Calculated properties

O-site F dopant in amorphous InGaZnO (In/Ga/Zn = 1/3/2), where the host O had bonds of 1.89 Å to Ga and 1.99, 1.99 and 2.00 Å to Zn, Fermi level at the bottom of the conduction band, with respect to 1/2 F2 and 1/2 O2 | HSE06 hybrid DFT (remark: a learned potential made the glass; not checked against measurements; one site in one model) | energy of formation for charge state +1 -0.51 eV